Simulation summary

Task: estimate the PBEsol result for cesium nickel tribromide (CsNiBr₃) (P6₃/mmc, no. 194).
Answer: max. atomic spin moment m_s 1.370 μ_B

Task: estimate the HSE06 result for a (001) thin film of LaPdIn₂ (thickness: approx. 11 Å).
Answer: calculated energy gap 0.00 eV

Task: estimate the LDA result for the point defect As_Ti in cubic dititanium carbide (1 out of 32).
Answer: N(E) within ~0.4 eV of E_F 0.607 states/eV per atom

Task: estimate the PBEsol result for a (001) slab of beta-BFO (Pnma, no. 62) (film thickness 10.7 Å) (remark: not the ground state).
Answer: electron work function 4.07 eV
When BiFeO3 (R3c) is measured, the work function is 4.8 eV.

Q: What does HSE06 give for a (010) slab of Rb₂PdPtO₄ (Amm2, no. 38) (film thickness 9.7 Å)?
A: The calculated energy gap is 0.00 eV.

Task: estimate the r2SCAN result for a neutral Al vacancy (site 3 of 5) in Ga3Al5As8 (Pm) (32-atom cell) (remark: doubtful: the moment doesn't fit the electron count, so bands are partly filled on this k-mesh).
Answer: calculated largest spacing between adjacent energy levels near the Fermi level 1.342 eV and calculated occupied-unoccupied gap 0.000 eV

Task: estimate the PET-MAD-S 1.6 (machine-learned potential) result for CdAt₂ (P3̄m1, no. 164) (remark: doubtful: it includes the strain energy of another functional's geometry).
Answer: heat of formation -0.73 eV/atom

Task: estimate the r2SCAN result for Zn substituting for Ge in Ni5GeSi (P4/mmm) (1 in 4).
Answer: N(E) within ~0.4 eV of E_F 0.765 states/eV per atom

Q: What does GW (G0W0@r2SCAN) give for SiSn (P3m1, no. 156)?
A: The calculated largest spacing between adjacent energy levels near the Fermi level is 0.760 eV and the calculated occupied-unoccupied gap is 0.760 eV.

Q: What does SevenNet-0 (machine-learned potential) give for the point defect I_Te (site 1 of 4) in Cd₁₀SSe₅Te₄ (P1, no. 1) (1 out of 8)?
A: The energy of substitution is -0.31 eV.

Task: estimate the WC result for the (001) surface of Ni5SnAs2 (Immm) (16.7 Å film).
Answer: N(E) within ~0.2 eV of E_F 0.674 states/eV per atom

Q: What does MS-B86bl give for the point defect Ag_Si in 1T-silicon ditelluride (1 out of 9) (remark: doubtful: it includes the strain energy of another functional's geometry)?
A: The energy of substitution is 0.04 eV.

Task: estimate the PBEsol result for a (001) slab of Rh₅CuAl₆ (Immm, no. 71) (film thickness 6.4 Å).
Answer: electron work function 4.86 eV

Task: estimate the r2SCAN+D3(BJ) result for Sb₂SSeTe (C2/m, no. 12).
Answer: unit-cell edge length a 19.77 Å, b 4.064 Å, length of lattice vector c 7.030 Å, D_calc 5.698 g cm⁻³, average distance from each atom to its closest neighbor 2.828 Å and β angle of the conventional unit cell 95.72 deg

Q: What does PBEsol give for the point defect Zn_Ga× in Zr₂ZnGa₃ (R3̄m, no. 166) (relative to the pure elements, supercell of 24 atoms)?
A: The defect formation enthalpy ΔH_f is 0.24 eV.

Q: What does HSE06 give for the point defect Va_Pd× (next to 2 Ge and 10 Pd) in Pd₈Ge (I4/mmm, no. 139) (27-atom cell, Pd-rich growth conditions) (remark: doubtful: it includes the strain energy of another functional's geometry)?
A: The defect formation enthalpy ΔH_f is 0.76 eV.

Task: estimate the HISS result for a (001) slab of pyroxene-type BiGaO₃ (film thickness 14.9 Å).
Answer: EA 2.32 eV

Task: estimate the HSE06 result for the point defect Va_C× (next to 3 Mo and 3 Zr) in Ti₂ZrMoC₄ (R3m, no. 160) (relative to the pure elements, supercell of 32 atoms) (remark: doubtful: it includes the strain energy of another functional's geometry).
Answer: defect formation enthalpy ΔH_f -0.03 eV

Q: What does r2SCAN give for the point defect Snᵢ× in Mg₄In₄Sn (I4/mmm, no. 139) (relative to the pure elements, supercell of 27 atoms)?
A: The defect formation enthalpy ΔH_f is 2.18 eV.

Q: What does r2SCAN give for a (100) slab of Rb₂PBr₅ (I4mm, no. 107) (film thickness 11.6 Å)?
A: The average distance from each atom to its closest neighbor is 2.730 Å, the geometric slab thickness excluding atomic radii is 11.45 Å and the shortest nearest-neighbor distance is 2.240 Å.

Task: estimate the HSE06 result for Ir₄Sb₄Se₃S (R3, no. 146).
Answer: calculated energy gap 1.99 eV

Q: What does r2SCAN give for the point defect Nb_Mo× (site 1 of 6) in TiNbMo₁₄ (Cmmm, no. 65) (relative to the pure elements, supercell of 32 atoms)?
A: The defect formation enthalpy ΔH_f is -0.26 eV.

Task: estimate the mBEEF result for the point defect Pd_Ag× (13-fold site) in Pd₂Ag₇ (P6̄2m, no. 189) (27-atom cell, Ag-rich growth conditions) (remark: doubtful: it includes the strain energy of another functional's geometry).
Answer: defect formation enthalpy ΔH_f -0.04 eV

Task: estimate the HISS result for a (110) slab of Ir₃Rh₅ (P4/mmm, no. 123) (film thickness 5.7 Å).
Answer: electron work function 5.12 eV